1. Br substituting for one Si atom at a depth of 0.5 Å in Si/Ti-terminated C54-TiSi$_2$(131), off-site relaxation of Br, indices for a cell with a < b < c: rev-vdW-DF2 (remark: metastable, as the impurity lies lower away from the site) signed vertical distance of Br above the clean slab's top atoms 1.25 Å, distance of Br from the ideal lattice position 2.01 Å, distance from the bromine atom to its nearest titanium neighbor 2.71 Å, distance from the bromine atom to its nearest silicon neighbor 2.84 Å, net Bader charge of Br -0.61 e, largest host-lattice atomic displacement u$_{max}$ 1.17 Å